Simulation summary

crystal  case  method  Hirshfeld charge on Sc [e]  Hirshfeld charge on the terminal H atom bonded to the central Sc [e]  Hirshfeld charge on each isopropoxo ligand [e]
gaseous ScH(OiPr)2  name: hydridodiisopropoxoscandium  ωB97X-D3(BJ)  0.72  -0.25  -0.23